DFT results

We ran rev-vdW-DF2//r2SCAN+rVV10 on the reaction Hf* + GeCl4(g) → [1 Ge in Hf's place]* + HfCl4(g) at a top Hf atom (originally bonded to 6 O) on clean monoclinic HfO2(-111) surface (1.31 nm² cell) (remark: not checked against measurements) and found that its energy change of the conversion reaction is 2.34 eV. We ran r2SCAN + one-dimensional multiphonon theory with HSE06 coupling on Pt at the Ga position in InGaZnO4 (IGZO) (space group P2/m) (with its cations ordered, net spin 0 μB at charge +1 and 1 μB at charge 0) (remark: a lower electronic state was found; other routes probably dominate; such values missed their lab check badly, and real capture can be far faster) and found that its direct nonradiative multiphonon electron capture cross section at T = 300 K, initial charge state +1 is 2.9e-14 cm². We ran r2SCAN-D4//ωB97X-D3(BJ) on the fragmentation of an isolated CH2CHO molecule into HCO⁻ and CH2 upon electron attachment (parent molecule: vinoxy radical) (remark: not checked against measurements) and found that its 0 K thermochemical limit for the reaction is 3.92 eV. We ran r2SCAN-D4/SMD//B3LYP-D4 with no outer waters on the aqueous conversion of [Ta(C2H4O2)(OH)3(H2O)] (distorted octahedral, singlet, ligand bound by 2 alcohol O) to [Ta(C2H5O2)(OH)4] (octahedral, singlet, ligand bound by 1 alcohol O and 1 alcohol OH, protonated at coordinated alcohol O) (balanced by liquid water; ligand, in any protonation state: ethylene glycol) (remark: not checked against measurements) and found that its standard ΔG at 25 °C is 9.6 kJ mol⁻¹.